r²SCAN run on Y5ScSiSe3S2 (Cm) finished: electronic density of states near the Fermi level (within about 0.4 eV) = 0.380 states/eV per atom